the attack by the O atom of aqueous NH2OH on SiO2 (modeled by the SiF3-OSiH3 cluster) with rupture of the Si–O bond (3 further explicit waters, etchant at 1 mol/L, associative path) was studied in DLPNO-CCSD(T)/CBS//B3LYP-D4 plus ωB97M-V/SMD solvation (remark: this method missed its lab check), where its G(reactant complex) − G(separated reactants) at 25 °C equals 28.2 kJ mol⁻¹, its first transition-state free energy referenced to the reactants at infinite separation (silicon–oxygen bond formation, 25 °C) equals 32.7 kJ mol⁻¹, its Gibbs free energy of the first intermediate (adduct) relative to the separated reactants at 25 °C equals 27.1 kJ mol⁻¹, its free energy of the hydrogen-transfer transition state TS2 with respect to the isolated reactants at 25 °C equals 38.6 kJ mol⁻¹, its Gibbs energy ΔG of the 2nd intermediate (addition complex) relative to the infinitely separated reactants at 25 °C equals -12.0 kJ mol⁻¹ and its free energy of the Si–O bond-forming transition state TS3 relative to the isolated reactants at 25 °C equals 6.4 kJ mol⁻¹.
Si-H cleavage by OH⁻(aq) in SiH(OH)2-H (3 further explicit waters, etchant at 1 mol/L, associative path) was studied in LC-ωPBE-D3(BJ)/SMD//B3LYP-D4 (remark: this method missed its lab check), where its G(reactant complex) − G(separated reactants) at 25 °C equals -1.2 kJ mol⁻¹, its first transition-state free energy referenced to the reactants at infinite separation (silicon–oxygen bond formation, 25 °C) equals 47.2 kJ mol⁻¹, its Gibbs free energy of the first intermediate (adduct) relative to the separated reactants at 25 °C equals 7.8 kJ mol⁻¹, its ΔG of TS2 vs. separated reactants (Si–H cleavage, 25 °C) equals 36.6 kJ mol⁻¹, its ΔG(separated reactants → Int2) at 25 °C, with the bond cleaved and a new substituent on the central atom equals 6.2 kJ mol⁻¹ and its Gibbs free energy of TS3 (H transfer) relative to the separated reactants at 25 °C equals 12.0 kJ mol⁻¹.
Within ωB97M-V/SMD//B3LYP-D4, the cleavage of the B–O bond in the borosilicate glass model cluster B(OH)2–OSi(OH)3 by aqueous F⁻ (1 further explicit water, etchant at 1 mol/L, associative path) (remark: this method missed its lab check; with so few waters the separated reactants lie too high, so the etchant seems too reactive) is found to have a G(reactant complex) − G(separated reactants) at 25 °C of -30.8 kJ mol⁻¹, a first transition-state free energy referenced to the reactants at infinite separation (boron–fluorine bond formation, 25 °C) of 1.5 kJ mol⁻¹, a G_rel of the intermediate (adduct, 25 °C, separated reactants as reference) of -35.8 kJ mol⁻¹, a ΔG of TS2 vs. separated reactants (B–O cleavage, 25 °C) of 41.0 kJ mol⁻¹ and a relative Gibbs energy of the post-reaction complex (25 °C, separated reactants as zero) of -30.7 kJ mol⁻¹.
Within r²SCAN-D4/SMD//B3LYP-D4, HF2⁻-induced splitting of AlF2(H2O)-NHAl(OH)2(H2O) (AlN model cluster) at its Al–N bond under aqueous conditions (3 further explicit waters, etchant at 1 mol/L, a path on which the metal first binds the new group) (remark: this method missed its lab check; includes the metal's uptake of water; the metal may hold too few waters; forms with a further bridge, which can be much lower, were left out) is found to have a G(reactant complex) − G(separated reactants) at 25 °C of -20.5 kJ mol⁻¹, a first transition-state free energy referenced to the reactants at infinite separation (aluminum–fluorine bond formation, 25 °C) of -4.6 kJ mol⁻¹, a Gibbs energy change at 25 °C from the separated reactants to the first intermediate (bond uncleaved, metal bearing a new group other than water) of -47.2 kJ mol⁻¹, a Gibbs free energy change ΔG on going from the separated reactants to the second TS (Al–F bond formation) at 25 °C of -26.7 kJ mol⁻¹, a ΔG of the second intermediate vs. separated reactants (bond intact, new ligand other than H2O on the metal, 25 °C) of -60.4 kJ mol⁻¹ and a ΔG(TS3, Al–N cleavage) vs. separated reactants at 25 °C of -25.5 kJ mol⁻¹.